DFT results

ordered Mg0.25Cd0.25Zn0.5S0.75Te0.25 (Pmm2), m/n superlattice, m = 3, n = 3 / HSE06@PBE (remark: doubtful: differences from other cells or methods may come from unequal k-meshes, smearings or other settings) / computed band gap: 1.25 eV
TaWN (R3m), 1 + 1 superlattice / r2SCAN+rVV10 / computed band gap: 0.00 eV
AlBNP (P3m1) / mBJ / computed band gap: 2.26 eV
B2S2Te, sheet, double layer, interlayer rotation 180°, S–S eclipsed across the interface / DFT-r2SCAN / computed band gap: 0.00 eV
anti-Ruddlesden–Popper Ca4As2O (I4/mmm) / HSE06@PBE / computed band gap: 2.12 eV
plumbous chloride, sheet, two monolayers in the same orientation, chlorine above chlorine / HSE06@PBE / computed band gap: 4.01 eV
MnFeCoNi (Pmmm), m/n superlattice, m = 2, n = 2 / DFT-PBE / computed band gap: 0.00 eV
GeBi2SeTe3, sheet, bilayer, one layer rotated by 180°, Se directly above Bi / HSE03 (remark: doubtful: the step to a band edge, which was taken from another method's bands, may not hold here) / computed band gap: 0.00 eV
Ti2Zr2SiGe (C2/m), 2 + 2 superlattice / DFT-PBEsol / computed band gap: 0.00 eV
gallium mononitride / GW (G₀W₀@PBE) / computed band gap: 2.62 eV [expt.: band gap 3.39 eV (300 K)]
MoSeTe, sheet / DFT-HSE06 / computed band gap: 1.87 eV
1T-TiSeS (P3m1), m/n superlattice, m = 1, n = 1 / PBE+D3(BJ) / computed band gap: 0.00 eV
ordered RbLiSe0.5S0.5 (P2_1/m), m/n superlattice, m = 2, n = 2 / HSE06@PBE / computed band gap: 3.47 eV
Y2Ir2MgAl (Pmma), 2 + 2 superlattice / WC / computed band gap: 0.00 eV
InAlO3, sheet, two monolayers in the same orientation, oxygen above oxygen / PBE+D3(BJ) / computed band gap: 0.00 eV
SnPbSTe (Pm), m/n superlattice, m = 1, n = 1 / GW (G₀W₀@LDA) / computed band gap: 0.48 eV